Calculated properties

* BaSr3Mg4Bi4S2 in Amm2: DFT-r2SCAN formation energy from the elements -1.13 eV atom⁻¹
* copper monoxide (CuO) in R3m, +0.8% biaxial strain in the (0001) plane: WC electronic density of states near the Fermi level (within about 0.2 eV) 1.192 states/eV per atom
* SrPdSb2O6 in R3, on the lattice of SrPdBi2O6: DFT (LDA) calculated smallest valence-to-conduction band gap at the same k-point 0.571 eV
* SrMg2Sb2O8 in R-3, +0.75% biaxial strain in the (0001) plane: DFT-PBEsol orientationally averaged effective hole mass (harmonic average) 2.597 m_e, energy relative to the unstrained structure 0.703 meV atom⁻¹, mean biaxial stress (tension positive) 1.279 GPa